reactant complex of the gas-phase reaction MoO2(acac)2 + cyclo[NHSiH2NHSiH2] → MoO2(NHSiH2NHSiH2OC(CH3)(CHC(O)(CH3)))(acac), singlet; second reactant: a molecular model of a silazane ring of two Si; surface modeled: silicon nitride; acac: acetylacetonate / ωB97X-D3(BJ) / overall charge on the first reactant's atoms by Hirshfeld (stockholder) partitioning 0.10 e